First-principles data

1. Mg$_{3}$Hf$_{2}$TiN$_{6}$ (#12), (100) surface, 13.2 Å thick: HSEsol (remark: doubtful: it includes the strain energy of another functional's geometry) specific surface energy 1.29 J/m^2
2. ordered Cd$_{0.75}$Hg$_{0.25}$Te (#121), Bi-for-Te substitution, 1-in-16 replacement: r²SCAN+rVV10 (remark: doubtful: it includes the strain energy of another functional's geometry) ΔE$_{sub}$ 1.80 eV
3. YIrO4 (P21/c): SevenNet-0 (machine-learned potential) (remark: without LO-TO splitting) highest phonon wavenumber at q = 0 (without LO–TO splitting) 645 cm^-1
4. SnTeS$_{4}$, isolated sheet: DFT (PBEsol) IP 5.94 eV
5. Hf$_{2}$GeSiO$_{8}$ (#5): mBJ calculated max. energy gap near E$_{F}$ 6.441 eV, calculated HOMO-LUMO energy gap ΔE$_{HL}$ 6.441 eV
6. TiRu3RhAl3 (P4mm), Mn substituting for Ti, 1 in 4: DFT (r2SCAN) DOS spin polarization near E$_{F}$ 13.21 %
7. Ca$_{3}$IrAl$_{3}$Si$_{2}$ (#189), (10$\bar{1}$0) surface, 11.8 Å thick: DFT (r2SCAN) nearest-neighbor distance averaged over all atoms 2.725 Å, film thickness measured between the outermost atomic centers 11.14 Å, shortest nearest-neighbor distance 2.621 Å
8. InAlBP$_{3}$ (#156): r²SCAN+D4 (remark: doubtful: it includes the strain energy of another functional's geometry) heat of formation -0.18 eV/atom
9. Au$_{2}$SnSb (#166), (11$\bar{2}$0) surface, 6.1 Å thick: r²SCAN+SOC E$_{vac}$ − E$_{F}$ 4.71 eV
10. ilmenite LiNbO$_{3}$, Na-for-Nb substitution, 1-in-8 replacement: DFT (PBEsol) calculated max. energy gap near E$_{F}$ 2.823 eV, calculated HOMO-LUMO energy gap ΔE$_{HL}$ 0.000 eV; vs measured: undoped LiNbO3 (R3c): optical gap = 3.79 eV
11. W$_{4}$CoCuAl$_{10}$ (#123), Mo-for-W substitution (next to 8 Al and 4 Co), with 25% molybdenum: DFT (PBEsol) density of states within about 0.4 eV of the Fermi energy 0.374 states/eV per atom, DOS spin polarization near E$_{F}$ -37.86 %, net spin magnetization integrated over the cell 1.545 μB, maximum spin magnetic moment on a single atom 1.264 μB
12. MgNi4As2 (P42/mnm), neutral As vacancy, 28-atom cell: DFT (LDA) density of states within about 0.4 eV of the Fermi energy 0.627 states/eV per atom
13. Sn$_{2}$ZrTiO$_{6}$ (#107): GW (G₀W₀@PBE) calculated E$_{g}$ 2.12 eV
14. SnHgSe2 (R3m): DFT (LDA) cell volume per atom 28.1 Å³/atom
15. Pb$_{2}$GeBr$_{6}$ (#162), isolated sheet, 4 ML: HSE03 IP 6.64 eV
16. Ca$_{2}$Cu$_{3}$Ge (#194), neutral Cu monovacancy, supercell of 36 atoms: DFT (r2SCAN) mean outward NN displacement Δr around the defect 0.027 Å, largest atomic shift in the host crystal 0.188 Å